Computed values

| crystal | symmetry | method | ⟨q_Bader⟩(Ca) [e] | ⟨q_Bader⟩(Au) [e] | ⟨q_Bader⟩(Sn) [e] |
|---|---|---|---|---|---|
| Ca₂AuSn | P4/mmm | DFT (r2SCAN) | 1.36 | -1.44 | -1.27 |